Simulation summary

optB86b-vdW gives a 2D slab of Nb2STe2Se (remark: doubtful: it includes the strain energy of another functional's geometry) a mixing energy relative to isostructural Nb2SSe3 and Nb2STe3 sheets of -11.10 meV per atom.